DFT results

r2SCAN meta-GGA gives the (112) surface of BaBS3 (P1) (another cut) a specific surface energy of 0.30 J m⁻². r2SCAN meta-GGA gives hexagonal Y2NiZnSi2 (P-6m2) (spin-orbit: if heavy) an electrical resistivity due to phonon scattering at 300 K in the direction of highest conductivity (r²SCAN plus any spin-orbit coupling correction) of 57.31 uOhm cm, a resistivity along the most resistive direction divided by that along the least resistive (r²SCAN, any spin-orbit correction included) of 2.40, a phonon-limited resistivity at 77 K from the Ziman formula (r2SCAN, including any spin-orbit correction) of 11.00 uOhm cm, a relative increase in electron-phonon resistivity with temperature at 300 K in r²SCAN (spin-orbit correction included, if any) of 0.367 % per K, a τ_Drude (300 K, r2SCAN, SOC-corrected where applicable) of 7.6 fs and a bare plasma frequency from the r2SCAN functional, after any correction for spin-orbit effects of 3.01 eV.